Cu<sub>15</sub>Pd<sub>2</sub>Y<sub>2</sub> [R-3m]
functional: r²SCAN
shortest Cu–Cu distance: 2.43 Å
distance between the nearest palladium and copper atoms: 2.58 Å
distance between the nearest yttrium and palladium atoms: 2.86 Å

ScNb<sub>0.65</sub>Ta<sub>0.35</sub>O<sub>4</sub> [P2/c], random solid solution
functional: HSE06
E<sub>g</sub> to the CB edge at the BZ-boundary k-point (0.5, 0, 0): 5.61 eV

MgNiSnO4 [Imma], (110) surface, ending in half a plane of Mg over NiSnO4, from the bulk band edges
functional: HSE06
electron affinity χ: 3.10 eV

MgCa<sub>5</sub>Te<sub>6</sub> [C2/m], calcium vacancy defect, site 2a at 0 0 0, in the growth that favours it most
functional: r2SCAN+rVV10 with HSE06 band edges
defect formation energy at mid-gap: 0.35 eV

(11-1)-oriented AlAgSeS surface [Cc], top layer Ag, then S, from the bulk band edges
functional: r²SCAN
ionization energy: 5.89 eV

(100)-oriented Al<sub>3</sub>O<sub>3</sub>N surface [Pnma], top layer a half-occupied layer of Al<sub>2</sub>O<sub>2</sub>, then AlON, from the bulk band edges
functional: HSE06
ionization energy: 6.55 eV

CdAg<sub>2</sub>SiTeSe<sub>3</sub> [Cm], fluorine substituting for selenium, site 2a at 0.85 0 0.7
functional: r2SCAN+rVV10 with HSE06 band edges
(0/+) thermodynamic transition level above the valence band edge: 1.19 eV
(0/+) thermodynamic transition level below the conduction band edge: 0.02 eV

ZnSrPF [P4/nmm], lithium substituting for zinc, in the growth that favours it most
functional: r2SCAN with HSE06 band edges
defect formation energy at mid-gap: -0.42 eV

tetragonal ZrO<sub>2</sub>, interstitial lithium
functional: r2SCAN with HSE06 band edges
remark: further charges may be stable
(0/+) thermodynamic transition level above the valence band edge: 5.47 eV
(0/+) thermodynamic transition level below the conduction band edge: 0.23 eV

(10-1)-oriented Ca<sub>6</sub>Te<sub>5</sub>Se surface [C2/m], top layer Ca, then Ca<sub>4</sub>Te<sub>5</sub>Se, from the bulk band edges
functional: r2SCAN+rVV10
ionization energy: 4.74 eV

CaSr<sub>2</sub>P<sub>2</sub> [Ibam], lanthanum substituting for calcium
functional: r2SCAN+rVV10 with HSE06 band edges
remark: further charges may be stable
N<sub>unpaired</sub> (q = +1): 0.00
N<sub>unpaired</sub> (q = 0): 1

V<sub>3</sub>SBr<sub>6</sub>Cl [Cm]
functional: r2SCAN+U+rVV10
repeat distance per layer in the bulk: 6.00 Å
shortest interlayer contact distance d<sub>min</sub>: 3.70 Å